DFT results

| formula | space group | method | remark | result |
|---|---|---|---|---|
| CaYBiSe4 | P2/m, no. 10 | HSE06 + SOC | - | undoped thermopower at 900 K with ∇T along the direction of best electrical conduction -480 uV/K; Seebeck coeff. (intrinsic, 2nd most conductive direction, 900 K) -370 uV/K; thermopower S at 900 K (undoped, direction of third-highest electrical conductivity) 950 uV/K |
| B20 rhodium germanide | - | HSE06 + SOC | - | 300 K thermoelectric power (TEP) without doping 16 uV/K; 600 K thermoelectric power (TEP) without doping 31 uV/K; 900 K thermoelectric power (TEP) without doping 32 uV/K |
| Ga4BiAs3 | Amm2 | r²SCAN + SOC | The undoped crystal's own electrons and holes change the coefficient by 10 μV/K or more up to 10¹⁹ per cm³ at 300 K, up to 10²⁰ at 600 K and up to 10²⁰ at 900 K, and the second set's often at heavier doping and lower temperature too. Those values, of which some even have their sign reversed, hang on the overlap, and on giving electrons and holes the same relaxation time. r2SCAN can close a real gap. HSE06 gives these bands a gap of 0.04 eV | c-axis Seebeck coefficient α_c (undoped, T = 300 K) 1 uV/K; c-axis Seebeck coefficient α_c (undoped, T = 600 K) -42 uV/K; c-axis Seebeck coefficient α_c (undoped, T = 900 K) -73 uV/K |
| MgHg2Cd2Te5 | I-4m2 | HSE06 + SOC | - | 600 K thermoelectric power (TEP) without doping -499 uV/K; 900 K thermoelectric power (TEP) without doping -332 uV/K |
| ZnIn4P4S | R3m, no. 160 | HSE06 + SOC | - | 900 K thermoelectric power (TEP) without doping -548 uV/K |
| CaZnAs | C2/m | r²SCAN + SOC | The undoped crystal's own electrons and holes change the coefficient by 10 μV/K or more up to 10¹⁸ per cm³ at 600 K and up to 10¹⁹ at 900 K, and the second set's often at heavier doping and lower temperature too. Those values hang on the gap, and on giving electrons and holes the same relaxation time. r2SCAN usually makes a gap too narrow. HSE06 gives these bands a gap of 0.77 eV | 300 K thermoelectric power (TEP) without doping -211 uV/K; 600 K thermoelectric power (TEP) without doping -63 uV/K; 900 K thermoelectric power (TEP) without doping -11 uV/K |
| BiCuW2O8 | P-1, no. 2 | HSE06 + SOC | - | 900 K thermoelectric power (TEP) without doping -703 uV/K |
| BaCaMgAs2 | Cmc21, no. 36 | r²SCAN + SOC | The undoped crystal's own electrons and holes change the coefficient by 10 μV/K or more up to 10¹⁸ per cm³ at 900 K, and the second set's often at heavier doping and lower temperature too. Those values hang on the gap, and on giving electrons and holes the same relaxation time. r2SCAN usually makes a gap too narrow. HSE06 gives these bands a gap of 1.19 eV | undoped a-axis Seebeck coefficient at 600 K -700 uV/K; undoped a-axis Seebeck coefficient at 900 K -509 uV/K; intrinsic Seebeck coefficient along the b axis at 600 K -169 uV/K; intrinsic Seebeck coefficient along the b axis at 900 K -152 uV/K; c-axis Seebeck coefficient α_c (undoped, T = 600 K) 518 uV/K; c-axis Seebeck coefficient α_c (undoped, T = 900 K) 336 uV/K |
| Sr2ZnSbN | P21/m | HSE06 + SOC | - | 600 K thermoelectric power (TEP) without doping 472 uV/K; 900 K thermoelectric power (TEP) without doping 346 uV/K |
| tetragonal tungsten trioxide | P4/ncc, no. 130 | r²SCAN + SOC | The undoped crystal's own electrons and holes change the coefficient by 10 μV/K or more up to 10¹⁸ per cm³ at 900 K, and the second set's often at heavier doping and lower temperature too. Those values hang on the gap, and on giving electrons and holes the same relaxation time. r2SCAN usually makes a gap too narrow. HSE06 gives these bands a gap of 2.33 eV | 900 K thermoelectric power (TEP) without doping -643 uV/K |
| LaBiOS2 | P4/nmm, no. 129 | r²SCAN + SOC | The undoped crystal's own electrons and holes change the coefficient by 10 μV/K or more up to 10¹⁸ per cm³ at 600 K and up to 10¹⁹ at 900 K, and the second set's often at heavier doping and lower temperature too. Those values, of which some even have their sign reversed, hang on the gap, and on giving electrons and holes the same relaxation time. r2SCAN usually makes a gap too narrow. HSE06 gives these bands a gap of 0.68 eV | 300 K thermoelectric power (TEP) without doping -200 uV/K; 600 K thermoelectric power (TEP) without doping -134 uV/K; 900 K thermoelectric power (TEP) without doping -128 uV/K |
| BaAg2SnSe2S2 | C2 | HSE06 + SOC | - | undoped thermopower at 600 K with ∇T along the direction of best electrical conduction -287 uV/K; undoped thermopower at 900 K with ∇T along the direction of best electrical conduction -179 uV/K; Seebeck coeff. (intrinsic, 2nd most conductive direction, 600 K) 60 uV/K; Seebeck coeff. (intrinsic, 2nd most conductive direction, 900 K) 97 uV/K; thermopower S at 600 K (undoped, direction of third-highest electrical conductivity) -259 uV/K; thermopower S at 900 K (undoped, direction of third-highest electrical conductivity) -167 uV/K |